First-principles data

With PBE, we obtain for tetragonal Zr2MoWTe16 (I422, No. 97) (remark: doubtful: it includes the strain energy of another functional's geometry) a ΔEf of -0.29 eV/atom.
Calculations on orthorhombic IrPdSi2 (Pmn2_1, No. 31) with r²SCAN (remark: doubtful: it includes the strain energy of another functional's geometry) yield a ΔEf of -0.66 eV/atom.
Calculations on orthorhombic Pb4HfZrTi2O12 (Imm2, No. 44) with revPBE (remark: doubtful: it includes the strain energy of another functional's geometry) yield a ΔEf of -2.23 eV/atom.
With PBEsol, we obtain for tetragonal ZrCuSiP (P4/nmm, No. 129) a ΔEf of -0.82 eV/atom.
With PBE, we obtain for PbZr2SnO8 (Cmm2) (remark: doubtful: it includes the strain energy of another functional's geometry) a ΔEf of -2.22 eV/atom.
Calculations on triclinic ScInSiGeO7 (P1, No. 1) with r²SCAN (remark: doubtful: it includes the strain energy of another functional's geometry) yield a ΔEf of -2.65 eV/atom.
With LDA, we obtain for Ca6As3BrCl2 (P31m) (remark: doubtful: it includes the strain energy of another functional's geometry) a ΔEf of -1.71 eV/atom.
Calculations on a freestanding sheet of rhombohedral GeSb2STe3 (R3m, No. 160) (1 ML) with PBEsol+SOC (remark: doubtful: it includes the strain energy of another functional's geometry) yield a ΔEf of -0.12 eV/atom.